Simulation summary

r2SCAN+rVV10 predicts that the reaction La-O + NH3 → La-NH2 + H-O of one molecule with one La-O bond in non-crystalline La2Si2O7 (one representative 2.43 Å bond, the attacked lanthanum having 8 O neighbours and the leaving O having 1 Si and 2 La neighbours at 108° and 157° from the bond, at the transition state) (remark: a learned potential made the glass; other bonds change too; a higher saddle may lie on the way) has a Bader charge of the attacked La of 2.23 e, a Bader charge of the leaving O of -1.51 e, a Bader charge of the molecule's N of -1.40 e and a Bader charge of the transferred H of 0.61 e.
r2SCAN+rVV10 gives the reaction La-O + CH3OH → La-OCH3 + H-O of one molecule with one La-O bond in non-crystalline La2O3 (at one 2.36 Å bond picked for a low transition state, with the attacked La bonded to 6 O, and the leaving O to 4 La at angles of 98°, 102° and 103° to the bond, in the product) (remark: a learned potential made the glass; other bonds change too; the molecule falls apart with no barrier; the attacked bond doesn't fully break) a Bader charge of the attacked La of 2.11 e, a Bader charge of the leaving O of -1.36 e, a Bader charge of the molecule's O of -1.26 e and a Bader charge of the transferred H of 0.58 e.